Compound	Space group	Case	Method	Result
sodium-doped ZnTe with a dopant concentration of 10^18.5 cm⁻³, annealed at 450 °C after growth at 830 °C, an anion share of 0.67 and a hydrogen partial pressure of 10^−1 bar	-	-	VASP (PBEsol)	log₁₀(p/cm⁻³) 18.80; log₁₀ solid solubility (cm⁻³) 18.79; supersaturation Δμ -0.0666 eV
C-face 3C-SiC(111) terminated with 1/3 CN, 1/3 H and 1/3 SiH<sub>3</sub> under +2.2% strain	-	-	PBEsol	grafting energy 0.140 eV per site
V9Pt	R-3m	-	PBE	magnetization M 0.00 Bohr magnetons per atom
sodium technetium oxide (Na<sub>3</sub>TcO<sub>5</sub>)	P4/nmm	-	r2SCAN+rVV10	density ρ 3.11 g/cm^3; E<sub>hull</sub> (compound itself excluded from the hull) 52 meV atom⁻¹; atomisation energy per atom 4.44 eV per atom
thallium molybdate	C2	-	r²SCAN	density ρ 6.91 g/cm^3; E<sub>hull</sub> (compound itself excluded from the hull) -85 meV atom⁻¹; atomisation energy per atom 4.70 eV per atom
lead cadmium fluoride (Pb<sub>2</sub>CdF<sub>6</sub>)	Immm	element: F, temperature: 800, vacancies: 0	PET-MAD, by classical dynamics	log10 of the F tracer diffusivity (or its upper bound) at 800 K in the defect-free crystal from universal MLIP molecular dynamics -4.99 cm²/s; log₁₀ σ<sub>ion</sub> of F (value or upper limit, 800 K, perfect crystal, uMLIP-MD) 0.28 S/cm; activation energy for F diffusion in the perfect crystal from MD with a universal potential 0.33 eV
intermetallic TiNiBi	F-43m	-	r2SCAN+rVV10	magnetization M 0.00 Bohr magnetons per atom
intermetallic ErYRu<sub>2</sub>	Fm-3m	(110) facet	PET-MAD, on a structure that it relaxed and DFT didn't	MLIP adsorption energy E<sub>ads</sub> of N at the MLIP-relaxed geometry -2.02 eV